First-principles data

formula  space group  functional  result
monoclinic NaTl(SO4)2  C2/m  r²SCAN  volume 13.5 Å³/atom
monoclinic Sr2SnGeN  P21/m  r²SCAN+rVV10  states at Fermi level with spin-orbit coupling 0.24 per eV per atom
CaAuGaAl2  I4mm  r²SCAN  bulk modulus 82 GPa
monoclinic MgZn2Se3  Cc  r²SCAN shifted to the HSE06 gap  refractive index at 589 nm (along b) 2.45; refractive index at 589 nm (nearly perpendicular to the bc plane) 2.46; refractive index at 589 nm (at 7° from c) 2.46
monoclinic Mg2InBi2  P21/m  r²SCAN+rVV10  interband ε2 (3 eV) 19; interband ε2 (5 eV) 5.7
hexagonal YGaO3  P63cm  r²SCAN shifted to the HSE06 gap  onset of direct absorption at 1 per μm 4.98 eV; computed onset above band gap 0.24 eV; onset of direct absorption at 10 per μm 5.60 eV; direct absorption at 589 nm 0.00 per μm; efficiency of an ideal solar cell 0.5 μm thick by direct absorption 0.0 %
PbMnO3  P2/c  r²SCAN+U+rVV10  density 7.02 g/cm³
tetragonal ordered ZrFeRhGa0.5Al0.5  P-4m2  r²SCAN  permittivity at 633 nm (ε1) 7.8; permittivity at 633 nm (ε2) 14